First-principles data

At the SOGGA11 level, N substituting for O in Sc3ZnO in P63/m (1 in 6) shows an electronic DOS in a window of about ±0.4 eV centered on the Fermi energy of 0.803 states/eV per atom.
At the DFT (r2SCAN) level, DyCu2Si2 in I4/mmm, #139 shows a net magnetic moment μ of 0.94 μB/atom.
At the DFT (PBEsol) level, the Ta_{Hf} defect (site 1 of 3) in Hf5N4 in R-3m, #166 (site fraction 1/20) shows a substitution energy E_sub of 1.63 eV.
According to DFT (LDA), As substituting for Cu in L12 PdCu3 in Pm-3m (16.7% As) has an electronic DOS in a window of about ±0.4 eV centered on the Fermi energy of 0.366 states/eV per atom.
According to DFT (r2SCAN), In4GaP2Sb3 in C2, #5 has a volume per atom of 29.9 Å³ per atom.
At the DFT (r2SCAN) level, the Sb_{Mn} defect in full-Heusler MnCo2Al (site fraction 1/8) shows a substitution energy E_sub of 0.99 eV.
At the rVV10 level, the Re_{Mn} defect in MnCl2Br2 in P-1, #2 (site fraction 1/6) shows a total spin magnetic moment of the cell of 18 μB and a largest single-site spin moment (m_max) of 2.907 μB.
At the SOGGA11 level, the Bi_{Pt} defect in PtSe2 in R-3m, #166 (site fraction 1/8) (remark: doubtful: it includes the strain energy of another functional's geometry) shows a substitution energy E_sub of 1.05 eV.
According to DFT (PBEsol), the In_{Zr} defect in ferroelectric orthorhombic ZrO2 (site fraction 1/8) has a substitution energy E_sub of 7.80 eV.
At the DFT (PBEsol) level, AgCu2O4 in C2/c, #15 shows an electronic DOS in a window of about ±0.4 eV centered on the Fermi energy of 0.427 states/eV per atom.
According to AM05, BaLa2O2(100) surface in I4/mmm, #139 (8.3-Å-thick slab) has an electronic DOS in a window of about ±0.2 eV centered on the Fermi energy of 0.965 states/eV per atom.
According to DFT (PBEsol), the Sn_{Pt}× defect in PtSnS in Pca21, #29 (24-atom supercell, elemental reference states) has a formation energy of 2.55 eV.
According to hybrid DFT (HSE06), a neutral Pt-on-Au antisite in Pt2Au2Cu3 in P-1 (28-atom cell) has an electronic DOS in a window of about ±0.4 eV centered on the Fermi energy of 0.294 states/eV per atom.
According to r²SCAN+D3(BJ), Cs2IrF2Br4 in C2/m has a largest single-site spin moment (m_max) of 0.563 μB.
At the r²SCAN+rVV10 level, LiTl2FeF6 in Fm-3m, #225 shows a calculated max. energy gap near EF of 2.013 eV and a calculated energy gap between occupied and unoccupied states of 2.013 eV.
In experiments on undoped BeSe (F-43m), the band gap is 4.2 eV. According to r²SCAN+D3(BJ), the Sb_{Se} defect in BeSe in P4/nmm, #129 (site fraction 1/16) has a calculated max. energy gap near EF of 2.286 eV and a calculated energy gap between occupied and unoccupied states of 0.000 eV.
At the DFT (PBEsol) level, TiPt3Si6 in P3m1, #156 (remark: without LO-TO splitting) shows a maximum zone-center phonon frequency (no LO-TO splitting) of 370 cm-1.
At the DFT (PBEsol) level, ordered Mg0.2Cd0.8S in I-4m2, #119 shows a ΘD (elastic) of 233.7 K.
At the hybrid DFT (HSE06) level, CsAgBiCl6(100) surface in C2, #5 (10.7-Å-thick slab) (remark: doubtful: the cells may differ in a second way, such as a distortion that only some of them made, so their differences needn't come from the stated change) shows a work function of 6.28 eV.
According to hybrid DFT (HSE06), Au9Sn in C2/m, #12 has an electronic DOS in a window of about ±0.2 eV centered on the Fermi energy of 0.250 states/eV per atom.
At the r²SCAN+SOC level, the Sn_{Ga} defect in LaRu2Ga2B in P4/mmm, #123 (site fraction 1/8) (remark: doubtful: it includes the strain energy of another functional's geometry) shows a substitution energy E_sub of 0.50 eV.
At the PET-OMat-S (machine-learned potential) level, MgPt2Al in P4/mmm (remark: without LO-TO splitting) shows a maximum zone-center phonon frequency (no LO-TO splitting) of 334 cm-1.
According to DFT (PBEsol), As substituting for P in SrPdP in P63/mmc (1 in 8) (remark: doubtful) has an electronic DOS in a window of about ±0.4 eV centered on the Fermi energy of 0.537 states/eV per atom.
At the r²SCAN+rVV10 level, CoPt2Ni3(10-10) surface in P-3m1, #164 (6.8-Å-thick slab) shows a net magnetic moment μ of 0.90 μB/atom.
At the DFT (r2SCAN) level, the (010) surface of Li3SbNi2O6 in C2/m (13.4 Å film) shows an EA of 3.52 eV.
At the PET-OMat-S (machine-learned potential) level, the Ge_{Bi} defect in BiInO3 in R3c, #161 (site fraction 1/8) shows a substitution energy E_sub of 0.93 eV.
According to PBEsol+DMFT, Mg2CuAs2O8(001) surface in P-1, #2 (6.2-Å-thick slab) has a maximum PM-phase persistent d-shell moment of 0.862 μB and a largest instantaneous d-shell magnetic moment of 0.940 μB.
At the DFT (PBEsol) level, Rb2MnHgCl6(100) surface in Fm-3m, #225 (7.2-Å-thick slab) (remark: not the ground state) shows an EA of 5.06 eV.
At the DFT (r2SCAN) level, the (110) surface of Ba8Pt3Pd2 in C2/m (22.9 Å film) (remark: doubtful: the differences between the cells may be largely numerical noise or rounding) shows a work function of 2.21 eV.
According to DFT (r2SCAN), Zr5Ru(100) surface in C2/m, #12 (5.1-Å-thick slab) has a work function of 3.53 eV.
According to DFT (r2SCAN), CaCoPdGe2 in I-4m2, #119 has an a of 4.159 Å and a lattice constant c of 10.18 Å.
At the hybrid DFT (HSE06) level, a neutral Cu vacancy in a sheet of Cu2SnCl6 (36-atom cell) (remark: doubtful) shows an EA of 6.45 eV.